Within GGA-PBEsol, Fe2CuAl3 intermetallic (P4/mmm) (-1.5% [110] uniaxial strain) is found to have a volume of 12 Å³/atom.

the tantalum tungsten rhenium phosphide TaW2ReP4 (P-6m2) was studied in PET-OMat-S (machine-learned potential), where its elastic constant C44 equals 164.4 GPa, its Poisson's ratio (Hill average) equals 0.263, its longitudinal speed of sound in a polycrystal equals 5.693 km/s, its transverse speed of sound in a polycrystal equals 3.229 km/s and its elastic Debye temperature equals 435.3 K.

Within vdW-DF-cx, Cr3Si-type Mo3Sn ((110) plane strained biaxially by +1.6%) is found to have a volume of 17 Å³/atom.

the potassium rhodium selenide KRhSe2 (R-3m) was studied in r²SCAN, where its mean electron mass equals 0.34 m_e.

Ti4Mo3Rh intermetallic (Pmmm) was studied in r²SCAN, where its phonon-limited resistivity at 300 K equals 30 μΩ cm.

Within HSE, the cadmium zinc indium oxide CdZnIn4O8 (R3m) ((0001) plane strained biaxially by +1.6%) is found to have a lowest optical phonon at the zone centre (negative if imaginary) of 75.76 cm⁻¹.

Within HSE, TiAuB (Cmcm) is found to have a volume of 13 Å³/atom.

the hafnium zirconium boride HfZr3B4 (Cm) was studied in MACE-MPA-0 (machine-learned potential), where its shear modulus (Hill average) equals 103.1 GPa, its Young's modulus (Hill average) equals 248.8 GPa, its highest zone-centre vibration of the computed cell equals 498.4 cm⁻¹, its energy of mixing from HfB and ZrB in the Cmcm structure equals 3.529 meV/atom, its Poisson's ratio (Hill average) equals 0.207 and its longitudinal speed of sound in a polycrystal equals 6.003 km/s.

Within TASK, the titanium tin selenide TiSn3Se8 (P2/m) is found to have a theoretical band gap of 0.0 eV.

Within HSE, Ge1 Pt4 Si3 Ti4 (I-42m) is found to have a theoretical band gap of 1.7 eV.

Within r²SCAN, As1 F5 O1 Rb2 (I4mm) (+1% biaxial (110) strain at constant perpendicular cell length) is found to have a mean distance to the nearest neighbour of 2.041 Å, a shortest distance from Rb to its first shell of neighbours of 3.010 Å and a longest distance from Rb to its first shell of neighbours of 3.191 Å.

D019 Ni3In (-0.8% [1-100] uniaxial strain) was studied in PET-OMat-S (machine-learned potential) (remark: without LO-TO splitting), where its top optical phonon equals 259 cm-1.